Task: estimate the r²SCAN+rVV10 result for EuPSe$_{3}$ (P2$_{1}$/c) (at 300 kelvin).
Answer: lattice thermal conductivity within one 100 nm grain (a) 0.77 W/(m K), lattice thermal conductivity within one 100 nm grain (b) 0.81 W/(m K) and lattice thermal conductivity within one 100 nm grain (c) 0.99 W/(m K)

Task: estimate the PBEsol + spin-orbit coupling result for Zr5Sn3B (P63/mcm).
Answer: resistivity at 300 K (a) 130 μΩ cm and resistivity at 300 K (c) 32 μΩ cm